DFT results

Formula; Symmetry; System; Theory; Result
Hf2IrAl3; Ama2; (110) surface; r²SCAN; work function Φ 3.89 eV
PdSi64; P-43m; -; r²SCAN; lattice contribution to the thermal conductivity at room temperature, maximized over direction (Boltzmann equation, r2SCAN functional) 7.82 W/(m·K)